First-principles data

trigonal CaIn2Ge2 (P-3m1), (11-20) surface plane, 4.4-Å-thick slab
functional: r²SCAN
EA: 3.9 eV

monoclinic Pb2Cd2S3Te (Cm), (010) surface plane, 6.1-Å-thick slab
functional: HSEsol+SOC
EA: 3.4 eV

orthorhombic K2CuNbSe4 (Fddd), (010) surface plane, 13.4-Å-thick slab
functional: BEEF-vdW
EA: 3.6 eV

trigonal MgBe2N2 (P-3m1), (10-11) surface plane, 6.8-Å-thick slab
functional: r2SCAN+D3(BJ)-ATM
EA: 1.1 eV

InAl4P4As (R3m), (11-20) surface, 4.0 Å film
functional: HLE16
EA: 4.3 eV

tetragonal In4GaNAs4 (I-4), (100) surface plane, 4.5-Å-thick slab
functional: r²SCAN
EA: 4.5 eV

tetragonal BaBe2N2 (I4/mcm), (101) surface plane, 9.3-Å-thick slab
functional: PBEsol+D3(BJ)
EA: 1.8 eV

orthorhombic Rb2KOCl (Cmcm), (100) surface plane, 8.2-Å-thick slab
functional: r²SCAN
EA: 1.0 eV

trigonal Cd2HgS3 (P3m1), (11-20) surface plane, 8.3-Å-thick slab
functional: PBEsol+D3(BJ)
EA: 4.2 eV

monoclinic CrClBr2 (C2/m), 2D form, N = 2 layers
functional: rev-vdW-DF2
EA: 5.0 eV

orthorhombic In2SeS (Pmn2_1), 2D form, N = 3 layers
functional: r2SCAN+D3(BJ)
EA: 4.5 eV

monoclinic Cd3S2Se (Cc), (010) surface plane, 7.3-Å-thick slab
functional: r²SCAN
EA: 4.2 eV

monoclinic LuSeO3F (P2_1/m), (100) surface plane, 8.5-Å-thick slab
functional: HSE06
EA: 2.6 eV

rhombohedral ZrS2 (R-3m), 2D form, layer count 1
functional: rVV10
EA: 5.4 eV

tetragonal Sr4CaS5 (I4/mmm), (100) surface plane, 6.3-Å-thick slab
functional: BLYP
EA: 2.3 eV

TiO2, (001) thin film, ≈7-Å-thick layer
functional: LDA
EA: 4.5 eV

rhombohedral InGaP2 (R-3m), (11-20) surface plane, 4.0-Å-thick slab
functional: HSE06
EA: 4.0 eV

orthorhombic CaZrO3 (Pnma), (001) surface, 8.3 Å film
functional: HSE06
EA: 1.6 eV

hexagonal AcAt3 (P6_3/m), (0001) surface plane, 7.4-Å-thick slab
functional: PBEsol
EA: 3.4 eV

trigonal Al2Si2P3Br3 (P31m), 2D form, N = 4 layers
functional: LDA
remark: doubtful
EA: 4.5 eV

α-ZrNCl, 2D form, N = 2 layers
functional: r2SCAN+D3(BJ)
EA: 4.5 eV

InGa2Te3, neutral tellurium vacancy defect (Vac(Te)) (site 2 of 6) in a sheet, 36-atom supercell
functional: PBEsol
remark: doubtful
EA: 3.9 eV

monoclinic Ge2Si3 (C2/c), (110) surface plane, H-passivated thin film, t = 14.0 Å
functional: HSEsol
EA: 3.5 eV

KCuCl2 (R-3m), (11-20) surface, 9.7 Å film
functional: PBEsol+D3(BJ)
EA: 2.2 eV